{"formula": "amorphous oxide with a metal composition of In:Ga:Zn = 1:2:1", "case": "O atom (bonded to 3 Ga; 3.80 Å from the defect) at interstitial H (charge -1; as a hydroxyl; nearest metals Ga at 2.2 Å, Zn at 2.4 Å, Zn at 2.5 Å, Ga at 2.5 Å and Zn at 2.6 Å)", "xc": "r2SCAN", "remark": "not checked against measurements; a learned potential made the glass; metals trap two of the electrons, and in HSE06 such forms are almost never as stable as charge +1; includes a lasting rearrangement of the glass; without the cell's charged background, about 0.2 eV higher per unit of positive charge; with the core hole its sign may differ", "initial-state O 1s binding energy relative to the average for oxygen in the defect-free film [eV]": 0.22, "defect-induced initial-state shift in the O 1s binding energy of the same atom [eV]": 0.08}
{"formula": "amorphous oxide with a metal composition of In:Ga:Zn = 2:1:3", "case": "O atom (bonded to 1 In, 1 Ga and 2 Zn; 2.65 Å from the defect) at an O vacancy holding one H (charge -1; as H on metal; the missing O was bonded to 1 In and 3 Zn; nearest metals In at 1.6 Å, Zn at 2.0 Å, Zn at 2.0 Å, Zn at 2.2 Å and Zn at 3.1 Å)", "xc": "r2SCAN", "remark": "not checked against measurements; a learned potential made the glass; it may ionize in a larger cell; metals trap two of the electrons, and in HSE06 such forms are almost never as stable as charge +1; without the cell's charged background, about 0.2 eV higher per unit of positive charge; with the core hole its sign may differ", "initial-state O 1s binding energy relative to the average for oxygen in the defect-free film [eV]": -0.07, "defect-induced initial-state shift in the O 1s binding energy of the same atom [eV]": -0.18}
{"formula": "a-InZnO (In:Zn = 2:1)", "case": "O atom (bonded to 4 In; 3.48 Å from the defect) at an O vacancy holding one H (charge +1; as H on metal; the missing O was bonded to 2 In and 2 Zn; nearest metals Zn at 1.8 Å, Zn at 2.0 Å, In at 2.1 Å, In at 3.0 Å and In at 3.7 Å)", "xc": "r2SCAN", "remark": "not checked against measurements; a learned potential made the glass; includes a lasting rearrangement of the glass; without the cell's charged background, about 0.2 eV higher per unit of positive charge; with the core hole its sign may differ", "initial-state O 1s binding energy relative to the average for oxygen in the defect-free film [eV]": 0.39, "defect-induced initial-state shift in the O 1s binding energy of the same atom [eV]": 0.03}
{"formula": "a-InGaO (In:Ga = 1:5)", "case": "O atom (bonded to 3 Ga; 2.63 Å from the defect) at an O vacancy holding one H (charge +1; as H on metal; the missing O was bonded to 3 Ga; nearest metals Ga at 1.7 Å, Ga at 2.1 Å, Ga at 2.2 Å, Ga at 3.4 Å and Ga at 3.6 Å)", "xc": "r2SCAN", "remark": "not checked against measurements; a learned potential made the glass; the structure isn't a minimum in HSE06; without the cell's charged background, about 0.2 eV higher per unit of positive charge; with the core hole its sign may differ", "initial-state O 1s binding energy relative to the average for oxygen in the defect-free film [eV]": 0.13, "defect-induced initial-state shift in the O 1s binding energy of the same atom [eV]": 0.28}
{"formula": "amorphous In-Ga-Zn oxide (In:Ga:Zn = 1:4:1)", "case": "O atom (bonded to 1 In, 1 Ga and 1 Zn; 3.26 Å from the defect) at an O vacancy holding two H (charge +2; as one H on metal and a hydroxyl; the missing O was bonded to 1 In, 1 Ga and 1 Zn; nearest metals Ga at 2.1 Å, Zn at 2.2 Å, In at 2.7 Å, Ga at 2.8 Å and Zn at 3.1 Å)", "xc": "r2SCAN", "remark": "not checked against measurements; a learned potential made the glass; without the cell's charged background, about 0.2 eV higher per unit of positive charge; with the core hole its sign may differ", "initial-state O 1s binding energy relative to the average for oxygen in the defect-free film [eV]": -0.17, "defect-induced initial-state shift in the O 1s binding energy of the same atom [eV]": 0.10}
{"formula": "amorphous In-Ga-Zn oxide (In:Ga:Zn = 3:1:1)", "case": "O atom (bonded to 1 In, 1 Ga and 1 Zn; 3.92 Å from the defect) at an O vacancy holding one H (charge -1; as H on metal; the missing O was bonded to 2 In and 2 Zn; nearest metals Zn at 1.7 Å, Zn at 1.9 Å, In at 2.4 Å, Zn at 2.5 Å and Ga at 3.2 Å)", "xc": "r2SCAN", "remark": "not checked against measurements; a learned potential made the glass; it may ionize in a larger cell; metals trap two of the electrons, and in HSE06 such forms are almost never as stable as charge +1; includes a lasting rearrangement of the glass; without the cell's charged background, about 0.2 eV higher per unit of positive charge; with the core hole its sign may differ", "initial-state O 1s binding energy relative to the average for oxygen in the defect-free film [eV]": 0.17, "defect-induced initial-state shift in the O 1s binding energy of the same atom [eV]": -0.21}
{"formula": "amorphous In-Ga-Zn oxide (In:Ga:Zn = 10:1:1)", "case": "O atom (bonded to 3 In and 1 Zn; 2.88 Å from the defect) at an O vacancy holding one H (charge -1; as H on metal; the missing O was bonded to 4 In; nearest metals In at 1.7 Å, In at 1.9 Å, In at 2.6 Å, In at 2.6 Å and In at 4.0 Å)", "xc": "r2SCAN", "remark": "not checked against measurements; a learned potential made the glass; it may ionize in a larger cell; metals trap two of the electrons, and in HSE06 such forms are almost never as stable as charge +1; without the cell's charged background, about 0.2 eV higher per unit of positive charge; with the core hole its sign may differ", "initial-state O 1s binding energy relative to the average for oxygen in the defect-free film [eV]": 0.21, "defect-induced initial-state shift in the O 1s binding energy of the same atom [eV]": -0.09}
{"formula": "amorphous oxide with a metal composition of In:Ga:Zn = 2:3:1", "case": "O atom (bonded to 2 In and 1 Ga; 3.10 Å from the defect) at interstitial H (charge +1; as a hydroxyl; nearest metals Ga at 2.4 Å, Ga at 2.5 Å, Ga at 2.9 Å, Ga at 2.9 Å and In at 3.4 Å)", "xc": "r2SCAN", "remark": "not checked against measurements; a learned potential made the glass; without the cell's charged background, about 0.2 eV higher per unit of positive charge; with the core hole its sign may differ", "initial-state O 1s binding energy relative to the average for oxygen in the defect-free film [eV]": -0.55, "defect-induced initial-state shift in the O 1s binding energy of the same atom [eV]": -0.21}